Simulation summary

| Crystal | Space group | System | Method | Remark | Result |
|---|---|---|---|---|---|
| hcp hafnium metal | - | - | LAK | - | near-Fermi-level density of states (DOS, window half-width ≈ 0.2 eV) 0.580 states/eV per atom; average band velocity magnitude at E_F 5.144 10⁵ m/s |
| W2Mo2SeTe7 | P3m1 | +2% uniaxial strain along [1-100], other dimensions held | r2SCANh | - | theoretical min. direct gap 0.904 eV |
| Ga3Ta5 | I4/mcm | +1.6% biaxial strain in the (110) plane | PET-MAD-S 1.6 (machine-learned potential) | - | strain-induced change in total energy 8.169 meV per atom; half-trace of the in-plane stress tensor (compression negative) 4.877 GPa |
| Zn2BePbSe4 | P3m1 | - | TASK | - | conduction-band effective mass 1.25 m0 |
| VB3 | R-3m | +1.6% uniaxial strain along [1-100], other dimensions held | PET-MAD-S 1.6 (machine-learned potential) | - | strain-induced change in total energy 3.075 meV per atom; uniaxial stress (tension positive) 7.890 GPa |
| V3TiC2N2 | P-6m2 | - | DFT (PBEsol) | - | E_f -0.78 eV/atom |
| ZrHfB | P2_1/m | P21/m order with 54% unlike pairs | optB88-vdW | - | near-Fermi-level density of states (DOS, window half-width ≈ 0.4 eV) 0.644 states/eV per atom |
| Ge5SnS5Se | P3m1 | at 3 GPa | PET-MAD-S 1.6 (machine-learned potential) | - | V/N 20.6 A^3/atom |
| Ag3PSe4 | Pmn2_1 | - | optB88-vdW | - | theoretical band gap 0.45 eV |
| PtRbCsCl4Br2 | I-4m2 | - | PET-OMat-S (machine-learned potential) | - | min. optical phonon freq. at Γ (imag. as negative) 28.07 1/cm |
| SnHg3Se3Te | Amm2 | - | r2SCAN meta-GGA | - | density 8.829 g/cc; unit-cell parameter a 4.179 angstrom; b 11.66 angstrom; c lattice constant 8.374 angstrom; mean distance d_avg of the 6 nearest atoms from the Hg site 2.955 angstrom |
| TcCsF6 | R-3m | - | DFT (PBEsol) | doubtful: two programs disagree under PBEsol | V/N 18.1 A^3/atom |